DFT results

When YbCu4Ag [F-43m] is calculated with r²SCAN, the Re(ε) at 633 nm is -6.3 and the Im(ε) at 633 nm is 12. We ran r²SCAN on Al3 Au4 In1 Sr2 [P-4m2, no. 115] and found that its Re(ε) at 633 nm is -12 and its Im(ε) at 633 nm is 19. We ran r²SCAN on Ba2 Cu3 [R-3m, no. 166] and found that its Re(ε) at 633 nm is -3.1 and its Im(ε) at 633 nm is 8.9. When Nb1 Pd2 Ru1 [P4/mmm, no. 123] is calculated with r²SCAN, the Re(ε) at 633 nm is -3.5 and the Im(ε) at 633 nm is 44.